DFT results

Compound, Space group, Functional, Compression modulus [GPa]
VHf2ScC4, No. 10, PET-OMAD-S (machine-learned potential), 231